DFT results

DFT (r2SCAN) predicts that TlCaO2Br (space group P21/m) has an electrons per atom (filled shells, O 2p) of 5.1 and a band centre from the valence band top (filled shells, O 2p) of -1.59 eV.
DFT (r2SCAN) gives In3 Zn1 Zr12 (space group P4/mmm) an electrons per atom (filled shells, In 5p) of 2.5 and a band centre from the Fermi level (filled shells, In 5p) of -2.31 eV.
DFT (r2SCAN) gives Au2GaBi (space group R-3m) an electrons per atom (filled shells, Au 5d) of 9.6, a band centre from the Fermi level (filled shells, Au 5d) of -4.88 eV, an electrons per atom (filled shells, Ga 4s) of 1.5, a band centre from the Fermi level (filled shells, Ga 4s) of -6.32 eV, an electrons per atom (filled shells, Ga 4p) of 2.2 and a band centre from the Fermi level (filled shells, Ga 4p) of -4.01 eV.
r2SCAN+rVV10 gives Hf1 Hg1 Se2 (space group R-3m) an electrons per atom (filled shells, Hg 5d) of 10, a band centre from the valence band top (filled shells, Hg 5d) of -4.91 eV, an electrons per atom (filled shells, Hf 5d) of 2.7, an electrons per atom (filled shells, Se 4p) of 4.5 and a band centre from the valence band top (filled shells, Se 4p) of -2.84 eV.
DFT (r2SCAN) gives C2 Cr4 Ge1 Zn1 (space group P-6m2) an electrons per atom (filled shells, Ge 4p) of 2.8, a band centre from the Fermi level (filled shells, Ge 4p) of -3.91 eV, an electrons per atom (filled shells, C 2p) of 3.4 and a band centre from the Fermi level (filled shells, C 2p) of -4.60 eV.
r2SCAN+rVV10 gives Sb1 Te2 (space group Cmce) an electrons per atom (filled shells, Sb 5s) of 1.9, a band centre from the Fermi level (filled shells, Sb 5s) of -9.11 eV, an electrons per atom (filled shells, Sb 5p) of 2.8, an electrons per atom (filled shells, Te 5s) of 1.9, a band centre from the Fermi level (filled shells, Te 5s) of -11.06 eV and an electrons per atom (filled shells, Te 5p) of 4.2.
DFT (r2SCAN) predicts that Co2 Yb1 (space group Fd-3m) has an electrons per atom (filled shells, Yb 5d) of 2.3, a band centre from the Fermi level (filled shells, Yb 5d) of -2.73 eV, an electrons per atom (filled shells, Yb 4f) of 13.6, a band centre from the Fermi level (filled shells, Yb 4f) of -0.60 eV, an electrons per atom (filled shells, Co 3d) of 7.7 and a band centre from the Fermi level (filled shells, Co 3d) of -2.53 eV.
DFT (r2SCAN) predicts that Ca2 Hf7 O16 (space group R-3) has an electrons per atom (filled shells, Hf 5d) of 1.7, a band centre from the valence band top (filled shells, Hf 5d) of -3.32 eV, an electrons per atom (filled shells, O 2p) of 5.0 and a band centre from the valence band top (filled shells, O 2p) of -2.24 eV.
DFT (r2SCAN) predicts that Al1 Ga1 Rh4 Sc2 (space group P4/mmm) has an electrons per atom (filled shells, Sc 3d) of 1.8, a band centre from the Fermi level (filled shells, Sc 3d) of -3.04 eV, an electrons per atom (filled shells, Rh 4d) of 8.4, a band centre from the Fermi level (filled shells, Rh 4d) of -3.04 eV, an electrons per atom (filled shells, Ga 4s) of 1.2 and a band centre from the Fermi level (filled shells, Ga 4s) of -7.39 eV.
DFT (r2SCAN) predicts that Ga2 La1 Ru2 (space group I4/mmm) has an electrons per atom (filled shells, Ga 4s) of 1.1, a band centre from the Fermi level (filled shells, Ga 4s) of -6.80 eV, an electrons per atom (filled shells, Ga 4p) of 1.9 and a band centre from the Fermi level (filled shells, Ga 4p) of -3.11 eV.
r2SCAN+U predicts that Na3Sc2MoO6 (space group C2/m) has an electrons per atom (filled shells, Sc 3d) of 1.2, a band centre from the valence band top (filled shells, Sc 3d) of -3.67 eV, an electrons per atom (filled shells, Mo 4d) of 4.1, a band centre from the valence band top (filled shells, Mo 4d) of -2.62 eV, an electrons per atom (filled shells, O 2p) of 5.1 and a band centre from the valence band top (filled shells, O 2p) of -3.21 eV.
r2SCAN+rVV10 gives LaBi2Sb2 (space group Cmcm) an electrons per atom (filled shells, La 5d) of 2.2, an electrons per atom (filled shells, La 4f) of 0.2, a band centre from the Fermi level (filled shells, La 4f) of -1.52 eV, an electrons per atom (filled shells, Bi 6s) of 1.9, a band centre from the Fermi level (filled shells, Bi 6s) of -11.04 eV and an electrons per atom (filled shells, Bi 6p) of 3.0.